{"formula": "MgPb₅SSe₅", "sg": "P2/m", "xc": "r²SCAN", "volume [Å³/atom]": 28}
{"formula": "Mg₂ZrO₄", "sg": "C2/m", "xc": "GGA-PBEsol", "mean electronic relative permittivity": 3.546, "long-wavelength refractive index (mean over directions)": 1.883}
{"formula": "Sr₂CdIn₃", "sg": "Cm", "xc": "LDA", "remark": "doubtful: it includes the strain energy of another functional's geometry", "energy of formation [eV/atom]": -0.5}
{"formula": "Au2Pd2In", "sg": "C2/m", "xc": "optB88-vdW", "remark": "doubtful: it includes the strain energy of another functional's geometry", "energy of formation [eV/atom]": -0.3}